Crystal	System	Functional	Remark	ΔE_conv [eV]
adsorbate-free rutile-type GeO2(110)	reaction Ge* + NbF5(g) → [1 Nb in Ge's place, with 1 F adsorbed]* + GeF4(g) at a top Ge atom (originally bonded to 5 O), 1.43 nm² cell	rev-vdW-DF2//r2SCAN+rVV10	not checked against measurements; sensitive to the slab's thickness	-0.03
amorphous SiO2 with 1.4 free OH groups per square nanometre	reaction Si* + 2 Al(C2H5)3(g) → [2 Al in Si's place, with 2 C2H5 adsorbed]* + Si(C2H5)4(g) at a top Si atom (originally bonded to 4 O), 1.45 nm² cell	RPBE//r2SCAN+rVV10	not checked against measurements; a state may be metastable; another Si also takes a fifth neighbour, which the equation doesn't show; one patch of a glass that a learned potential made; the site is in a strained three-membered ring; the surface is metastable, as it has a lower form	-3.53
adsorbate-free rutile-type SnO2(110)	reaction Sn* + 2 Al(C2H5)3(g) → [2 Al in Sn's place, with 2 C2H5 adsorbed]* + Sn(C2H5)4(g) at a top Sn atom (originally bonded to 5 O), 1.29 nm² cell	RPBE//r2SCAN+rVV10	not checked against measurements; a state may be metastable; sensitive to the slab's thickness	-6.38
pristine bixbyite Sc2O3(111) surface	reaction Sc* + Ga(CH3)3(g) → [1 Ga in Sc's place]* + Sc(CH3)3(g) at a top Sc atom (originally bonded to 5 O), 1.67 nm² cell	HSE06-D3(BJ)//r2SCAN+rVV10	not checked against measurements	5.39